Simulation summary

compound; system; method; In(central)–O(leaving) Wiberg index; central In atomic charge (IAO) [e]; IAO atomic charge on the departing O atom [e]
first intermediate in the aqueous cleavage of the In-O bond of [In(OH)3-OSi(OH)3]⁻ (a cluster model of a silicate of In) by H2O2 (keeping its O-O bond); "3 further explicit waters, etchant at 1 mol/L, a path on which the metal first binds the new group; at this point: with the bond whole and a new group other than water on the metal"; ωB97M-V/SMD//B3LYP-D4; 0.44; 1.57; -1.05
third transition state in the aqueous cleavage of the In-O bond of In(OH)2(H2O)-OSi(OH)3 (a cluster model of a silicate of In) by F⁻; "3 further explicit waters, etchant at 1 mol/L, a path on which the metal first binds the new group; at this point: In-O breaks"; ωB97M-V/SMD//B3LYP-D4; 0.06; 1.63; -0.91
the second transition state in the aqueous cleavage of the In-O bond of In(OH)2(H2O)-OZn(OH)(H2O)2 (a cluster model of an oxide of In, Ga, Zn or Sn, such as IGZO or ITO) by HF; "3 further explicit waters, etchant at 1 mol/L, a path on which the metal first binds the new group; at this point: 2 H transfers"; ωB97M-V/SMD//B3LYP-D4; 0.26; 1.59; -0.88
first intermediate in the aqueous cleavage of the In-O bond of In(OH)2(H2O)-OIn(OH)2(H2O) (a cluster model of In2O3) by NH2OH (by its O); "3 further explicit waters, etchant at 1 mol/L, a path on which the metal first binds the new group; at this point: with the bond whole and a new group other than water on the metal"; ωB97M-V/SMD//B3LYP-D4; 0.33; 1.53; -0.91